At the MEAM (force field) level, Fe4Co3Ni in Im-3m shows a Hill-averaged shear modulus G_H of 68.54 GPa, a Young's modulus (Voigt–Reuss–Hill average) of 185.5 GPa, an elastic tensor component C11 of 236.2 GPa, an elastic tensor component C12 of 198.3 GPa and an elastic tensor component C44 of 149.6 GPa.
According to PET-OMat-S (machine-learned potential), Ir3 O8 Ta1 in No. 65 has a Hill-averaged shear modulus G_H of 88.83 GPa and a Young's modulus (Voigt–Reuss–Hill average) of 238.3 GPa.
According to SevenNet-0 (machine-learned potential), Ba2 Nb1 O6 Ti1 in No. 164 has a Hill-averaged shear modulus G_H of 15.15 GPa, a Young's modulus (Voigt–Reuss–Hill average) of 42.70 GPa, an elastic tensor component C11 of 121.6 GPa, an elastic tensor component C12 of 54.09 GPa, an elastic tensor component C13 of 41.21 GPa and an elastic tensor component C33 of 203.2 GPa.
At the PET-OMat-S (machine-learned potential) level, Co1 Ge1 Ni3 Si3 in No. 6 shows a Hill-averaged shear modulus G_H of 67.81 GPa, a Young's modulus (Voigt–Reuss–Hill average) of 178.8 GPa, a ν_VRH of 0.319, a polycrystalline longitudinal sound velocity of 6.232 km/s, a transverse sound velocity v_t of the polycrystalline aggregate of 3.214 km/s and a Debye temperature (elastic) of 463.0 K.